DFT results

trirutile MgBi2O6, biaxially strained by +1% in the (001) plane
functional: DFT-r2SCAN
out-of-plane strain normal to (001): -0.634 %

orthorhombic VS3 (Cmcm)
functional: rVV10
remark: not the ground state; doubtful: a missing or small moment may come from starting with too little spin, or none
formation energy per atom: -0.72 eV/atom

rhombohedral PdAu6 (R-3m)
functional: DFT-PBEsol
V/N: 16.7 Å^3/atom

tetragonal NbAg3 (P4/nmm), -0.5% strain applied along the [001] axis
functional: DFT-PBEsol
optical reflectivity at a wavelength of 589 nm: 66.78 %
refractive index at 589 nm: 2.163
optical constant k at λ = 589 nm: 4.005
refractive index at 193 nm: 0.966
optical constant k at λ = 193 nm: 1.777